First-principles data

AcBrS (No. 129) | vdW-DF2 | atomic volume: 34.4 Å3/atom
barium cyanamide (No. 166) | r2SCAN | crystallographic density Dx: 3.602 g/cm^3 | mean nearest-neighbour (NN) spacing: 1.629 Å | unit cell dimension a: 4.300 Å | c: 15.32 Å | mean Ba-site bond distance (CN = 6): 2.811 Å; vs measured: BaCN2 (orthorhombic, Pn21a or Pnma): density 3.11 g/cm³ (single crystal, X-ray density, X-ray diffraction)
Mo5Ta3 (No. 65) | PET-MAD-S 1.6 (machine-learned potential) | G_VRH: 83.64 GPa | Young's modulus (Voigt–Reuss–Hill average): 217.5 GPa | Poisson's ratio νH in the Hill approximation: 0.300 | longitudinal acoustic velocity (polycrystalline average): 4.770 km/s | polycrystalline shear wave velocity: 2.548 km/s | ΘD (elastic): 333.0 K
LaPdSi (No. 187) | vdW-DF-cx (remark: doubtful: it relaxed to a cell whose proportions differ from the given one's by over 8%) | density of states within about 0.2 eV of the Fermi energy: 0.752 states/eV per atom | mean Fermi speed: 3.662 10⁵ m/s | G_VRH: 23.40 GPa | Young's modulus (Voigt–Reuss–Hill average): 64.39 GPa | elastic stiffness c11: 154.5 GPa | elastic stiffness c12: 95.28 GPa
ruthenium monoboride (No. 109) | r2SCAN | 300 K lattice-scattering resistivity in the basal plane: 26.77 μΩ-cm | phonon-limited resistivity along the c axis at room temperature: 34.41 μΩ-cm | electron-phonon mass enhancement parameter λ: 0.578 | mean free path of electrons at room temperature: 4.010 nm
As2Ga4GeSe (No. 121), with the lattice vectors of Ga4GeSb2Se | PBEsol (remark: without LO-TO splitting) | ω_max(Γ): 246 1/cm
SnSiO4 (P2221) | HSE06 | atomic volume: 18.3 Å3/atom
Ta2O5 (Pbam) | SevenNet-0+D3(BJ) (machine-learned potential) (remark: doubtful: it relaxed to a cell whose proportions differ from the given one's by over 8%) | total-energy difference E − E_Cmmm: 102.5 meV atom⁻¹
Ga2OSc6 (No. 225) | LDA | formation enthalpy: -1.13 eV atom⁻¹
AlIn5P6 (No. 156) | PBEsol | calculated energy gap: 0.88 eV
CdSn3TeSSe2 (Amm2) | PBEsol (remark: without LO-TO splitting) | ω_max(Γ): 161 1/cm
Sc2Se3 (R-3m) | LDA | CBM effective mass: 0.47 m_e
Cd5PbS6 (No. 146), with the lattice vectors of PbCd5Se6 | HSE06 | mean nearest-neighbour (NN) spacing: 2.666 Å | mean S-site bond distance (CN = 4): 2.713 Å
IrRhSn4 (No. 123) | HSEsol+SOC | calculated energy gap: 0.00 eV
MoN3Y (No. 40), +1.5% (010) biaxial strain | PBEsol | atomic volume: 14.6 Å3/atom
Ru6TaTi (No. 123) | PBEsol | elastic stiffness c33: 391.2 GPa | elastic stiffness c44: 162.0 GPa | Poisson's ratio νH in the Hill approximation: 0.315 | longitudinal acoustic velocity (polycrystalline average): 6.049 km/s | polycrystalline shear wave velocity: 3.143 km/s | ΘD (elastic): 434.0 K
Y3C (Immm) | r2SCAN | formation enthalpy: -0.29 eV atom⁻¹
AuZn4 (No. 139) | HSE06 | density of states within about 0.2 eV of the Fermi energy: 0.205 states/eV per atom
ordered In0.8Al0.2Sb (No. 44) | PET-MAD-S 1.6 (machine-learned potential) | atomic volume: 33.8 Å3/atom
BaMgIn3 (I4mm) | MS-B86bl | atomic volume: 30.0 Å3/atom
S3SeSnTa (No. 156) | r2SCAN+rVV10 | crystallographic density Dx: 5.958 g/cm^3 | mean nearest-neighbour (NN) spacing: 2.543 Å | unit cell dimension a: 3.562 Å | c: 12.04 Å | mean Sn-site bond distance (CN = 6): 2.595 Å
chalcopyrite zinc tin arsenide | HISS | calculated energy gap: 1.14 eV; vs measured: band gap 0.7 eV
K3TeO4Cl (P-43m) | MVS | CBM effective mass: 0.73 m_e
CoGe2 (Cmce), +1.5% biaxial strain in the (001) plane, other dimensions held | HSE06 | calculated energy gap: 0.00 eV; vs measured: unstrained CoGe2 (phase not stated): band gap 0 eV (metallic, no gap)
KNaO (Cmce) | Hartree-Fock | atomic volume: 20.0 Å3/atom
Mg4GeSe4S (Cm) | r2SCAN | ⟨ε∞⟩: 9.452 | direction-averaged n(0): 3.074
CuNTi3 (No. 194) | PET-OMat-S (machine-learned potential) (remark: without LO-TO splitting) | ω_max(Γ): 837 1/cm
InPdPtZr (No. 44) | GAM | density of states within about 0.4 eV of the Fermi energy: 0.610 states/eV per atom
Cl5K2OW (No. 107), with the lattice vectors of Rb2WOCl5 | PBEsol (remark: without LO-TO splitting) | ω_max(Γ): 950 1/cm
BiSbSe3 (No. 11) | PBEsol | formation enthalpy: -0.28 eV atom⁻¹
BrSi2 (No. 166) | HSE06 | calculated energy gap: 1.69 eV
CsF6Tc (No. 225) | PBEsol | Poisson's ratio νH in the Hill approximation: 0.353